Calculated properties

bare Cu2O(111), Si atom (in Cl2HSi; bonded to H and 2 Cl, and to O of the surface) of reacted SiHCl3 (split into Cl2HSi (on Cu and O) and Cl (on Cu)), coverage 0.81 per nm² | PBEsol ΔSCF on r2SCAN+rVV10 geometries (remark: not checked against measurements; another termination may be more stable; the surface is metastable, as it has a lower form; includes a rearrangement of the slab; other products may be lower; less sure, as electrons probably drifted into a level that the hole pulls down) | Si 2p3/2 core-level binding energy shift ΔE_B referenced to Si coordinated by H and 3 Cl in the free SiHCl3 molecule: -1.50 eV
Ru(0001) slab with H adatoms in threefold fcc sites at full monolayer coverage, Si atom (bonded to 3 H, and to 3 Ru of the surface) of intact adsorbed SiH2, coverage 0.99 per nm² | r2SCAN ΔSCF on r2SCAN+rVV10 geometries (remark: not checked against measurements; a bond of the surface opens) | XPS chemical shift of Si 2p3/2 vs. Si bonded to 2 H in SiH2(g) (adsorbate-free surface work function added): -3.71 eV | initial-state Si 2p3/2 binding energy shift (vs. Si bound to 2 H in gaseous SiH2, work function of the adsorbate-free surface added): 0.24 eV | final-state (FS) term of the Si 2p3/2 CLS (ref. Si bound to 2 H in SiH2 gas, adsorbate-free surface WF added): -3.95 eV
surface-hydroxylated m-ZrO2(-111) (4.5 OH_br/nm²), Si atom (bonded to 4 H, and to 2 O of the surface) of intact adsorbed SiH4, coverage 0.75 per nm² | HSE06 ΔSCF on r2SCAN+rVV10 geometries (remark: not checked against measurements; a bond of the surface opens) | silicon 2p3/2 core-electron binding energy shift (ΔCEBE) from Si bonded to 4 H in gaseous SiH4: -1.80 eV
(101) face of alpha-cristobalite SiO2 carrying 4.9 hydroxyls per square nanometre as single silanols, Si atom (in C4H12NOSi; bonded to H, O and N, and to O of the surface) of the adsorbed product of the step O-SiH2(NHtBu)* + OH → O-SiH(NHtBu)(OH)* + H (earlier: SiH2(NHtBu)2 binds at O-H and loses NHtBu as tBuNH2), coverage 0.61 per nm² | HSE06 ΔSCF on r2SCAN+rVV10 geometries (remark: not checked against measurements; the product may have lower forms) | core-level Si 2p3/2 binding-energy shift (relative to Si bonded to 2 H and 2 N in gaseous SiH2(NHtBu)2): 1.43 eV
Si(100)-(2×1), with one OH and one H on each dimer, and every OH on the same side of the row, Si atom (in a molecule with no bond to the surface; bonded to O and 3 C) of intact adsorbed SiMe3(OEt), coverage 0.85 per nm² | r2SCAN ΔSCF on r2SCAN+rVV10 geometries (remark: not checked against measurements; the surface is metastable, as it has a lower form) | core-level Si 2p3/2 binding-energy shift (relative to Si bonded to O and 3 C in gaseous SiMe3(OEt)): 0.00 eV | initial-state part of the Si 2p3/2 shift (relative to Si bonded to O and 3 C in gaseous SiMe3(OEt)): 1.02 eV | final-state (screening) part of the Si 2p3/2 shift (relative to Si bonded to O and 3 C in gaseous SiMe3(OEt)): -1.02 eV
bare a-Al2O3, Si atom (bonded to N and 3 C) of intact adsorbed SiMe3(NMe2), coverage 0.90 per nm² | HSE06 ΔSCF on r2SCAN+rVV10 geometries (remark: not checked against measurements; one small patch, and a learned potential made the glass; at best metastable, as a reacted form is lower) | Si 2p3/2 core-level shift relative to Si bonded to N and 3 C in gas-phase SiMe3(NMe2): 1.09 eV
pristine Ti(0001), Si atom (in C4H10NSi; bonded to N and 2 C, and to 2 Ti of the surface) of reacted SiMe2(NMe2)2 (split into C4H10NSi (on Ti), 2 × H (on Ti) and C2H6N (on Ti)), coverage 0.84 per nm² | RPBE ΔSCF on r2SCAN+rVV10 geometries (remark: not checked against measurements; other products may be lower) | core-level Si 2p3/2 binding-energy shift (relative to Si bonded to 2 N and 2 C in gaseous SiMe2(NMe2)2, after adding the adsorbate-free surface's work function): -1.38 eV
(111) surface of iridium with 25% of its fcc hollows occupied by oxygen in a 2×2 superstructure, Si atom (in C4H12N2Si; bonded to 2 N, and to O and Ir of the surface) of reacted SiH2(NMe2)2 (split into C4H12N2Si (on Ir and O), H (on O) and H (on Ir)), coverage 0.98 per nm² | RPBE ΔSCF on r2SCAN+rVV10 geometries (remark: not checked against measurements; other products may be lower) | core-level Si 2p3/2 binding-energy shift (relative to Si bonded to 2 H and 2 N in gaseous SiH2(NMe2)2, after adding the adsorbate-free surface's work function): 0.03 eV